{"formula": "orthorhombic Ni2CoTi3", "sg": "Immm", "xc": "r²SCAN", "avg. distance from Ni to its 11 NNs [angstrom]": 2.639}